Calculated properties

compound; space group; method; net magnetic moment μ [μB per atom]
Pt4Co3W2; No. 12; HSE12; 0.7
GaMnInF6; No. 149; DFT (r2SCAN); 0.6